First-principles data

| Compound | Space group | Method | Result |
|---|---|---|---|
| YSc5N6 | P-3m1 | DFT-r2SCAN | Voigt–Reuss–Hill shear modulus 156.5 GPa; E_VRH 373.5 GPa; single-crystal elastic constant C11 412.9 GPa; single-crystal elastic constant C12 101.0 GPa; single-crystal elastic constant C13 92.29 GPa |
| ordered Co2Ga0.5Al0.5Sn | Pmmm | PET-OMat-S (machine-learned potential) | Voigt–Reuss–Hill shear modulus 52.72 GPa; E_VRH 140.8 GPa; largest normal-mode wavenumber at the simulation cell's Brillouin-zone center 288.1 cm⁻¹; excess enthalpy over a mechanical mixture of Pmmm Co4GaAl3 and Pmmm Co4GaSn3 30.05 meV/atom; isotropic Poisson ratio (VRH) 0.335; aggregate compressional wave velocity VP 4.984 km/s |